DFT results

crystal  symmetry  system  theory  result  experiment
NaBa4SiS4  I-4  neutral S vacancy  r²SCAN  change of the net moment by a vacancy 0.00 μB  -
PtIrOsMo  P2/m  -  LDA  volume 14.2 Å³/atom  -
(111)-oriented Ru$_{15}$Ti$_{16}$Sb surface  Fm$\bar{3}$m  -  GGA-PBEsol  surface energy 2.64 J/m2  -
(001)-oriented Nb$_2$N$_3$ surface  Immm  -  r²SCAN  surface energy 1.05 J/m2  -
Cu$_2$ZrAs$_2$  Pnma  -  r2SCAN+rVV10  magnetic moment 0.00 μB/atom  -
Nd3MnSi5  P-62m  -  r²SCAN  density 5.60 g/cm³; energy above competing phases 23 meV/atom; states at Fermi level 0.35 per eV per atom  -
VMg$_2$O$_5$  Pnnm  -  r2SCAN+U  bulk modulus 82 GPa  -
SnZnP$_2$  P$\bar{3}$m1  -  r²SCAN  density 4.50 g/cm³; energy above competing phases 110 meV/atom; cohesive energy 3.04 eV/atom; states at Fermi level 0.17 per eV per atom  SnZnP2 (chalcopyrite, I-42d): density 4.527 g/cm³ (X-ray)
(122)-oriented MnVP surface  P$\bar{6}$2m  -  r2SCAN+rVV10  surface energy 2.09 J/m2  -
BeZnSe$_2$  Pca2$_1$  -  r²SCAN  formation energy -0.88 eV/atom  -
Mo$_4$K$_5$AsO$_{16}$  P$\bar{1}$  start: r²SCAN  G₀W₀@r2SCAN  least direct gap by G0W0 from r2SCAN 5.78 eV; excess of the least direct gap over the band gap by G0W0 from r2SCAN 0.01 eV  -
Si3SbAs2  C2/m  -  r2SCAN+D4  density 3.97 g/cm³; energy above competing phases 53 meV/atom  -